Calculated properties

Formula	Symmetry	Theory	Volume [Å³ per atom]
monoclinic In6AsSb5	Cm	PBEsol	34